Computed values

Formula  Symmetry  System  Theory  Result
Cr2 Li2 O11 Si2  P1  compare: mixture  RPBE  GGA-RPBE atomic volume 15.39 Å^3/atom; ΔEf (RPBE) -2.113 eV/atom
Au6 S3 Se1  P1  compare: mixture  RPBE  GGA-RPBE atomic volume 27.98 Å^3/atom; ΔEf (RPBE) -0.111 eV/atom
N2 Ta1 Y1  P6_3/mmc  compare: mixture  RPBE  GGA-RPBE atomic volume 12.38 Å^3/atom; ΔEf (RPBE) -1.244 eV/atom
B5 Mn1 Ta4  Cmcm  compare: mixture  RPBE  GGA-RPBE atomic volume 11.00 Å^3/atom; ΔEf (RPBE) -0.720 eV/atom; maximum atomic moment m_max at the RPBE level 2.02 μB